Calculated properties

F6 Hg1 Na3 in R3, #146, external pressure of 8 GPa; HSE12s (remark: doubtful: the average over energy may be far from the value at the Fermi level itself, and can even change the other way); D(E) averaged from about 0.2 eV below to about 0.2 eV above EF: 0.936 states/eV per atom
cubic BZO, +4.5% [110]/[001] shear strain; PBEsol; E(ε) − E(0): 7.894 meV per atom; τ: 3.849 GPa
In2GaAlSb3P in Cm; r²SCAN; ΔHf: -0.26 eV/atom
Cl4 O4 Sc3 V1 in Fmm2, #42; LDA; max. atomic spin moment ms: 2.023 μB
Ti3Pt5 in P4/mmm; BEEF-vdW; theoretical Eg: 0.00 eV
Ba1 P2 Rh2 in I4/mmm, #139; LDA (VWN); D(E) averaged from about 0.2 eV below to about 0.2 eV above EF: 0.693 states/eV per atom
YZrSn2 in Pm; r²SCAN; volume: 25.1 A^3/atom
Cu1 Ni1 Rh1 Sc1 in F-43m, #216; LAK; average vF: 3.869 10⁵ m/s
C1 Si5 in P3m1, #156, -1.6% biaxial strain parallel to (0001); MACE-MPA-0 (machine-learned potential) (remark: without LO-TO splitting); highest Γ-point phonon frequency: 643 cm⁻¹
Mg1 S1 Se2 Zn2 in Immm, #71; PET-MAD-S 1.6 (machine-learned potential); ΔHf: -0.89 eV/atom
face-centered cubic palladium, -1.5% biaxial strain parallel to (111); r²SCAN; ρab (phonon-limited, 300 K): 8.195 uOhm cm; phonon-induced electrical resistivity in the c direction at 300 K: 9.214 uOhm cm; λep: 0.378; electronic mean free path at T = 300 K: 8.262 nm; vs experiment: unstrained Pd (Fm-3m): resistivity = 10.5 μΩ cm (electrical conductivity); unstrained Pd (fcc, Fm-3m): resistivity = 10.2 μΩ cm (298 K)
In4P3As in P3m1; PET-MAD-S 1.6 (machine-learned potential); polycrystalline shear modulus in the Voigt-Reuss-Hill approximation: 28.73 GPa; aggregate Young's modulus Y (VRH): 74.77 GPa; C11: 103.6 GPa; C12: 47.90 GPa; C13: 34.30 GPa; C33: 124.0 GPa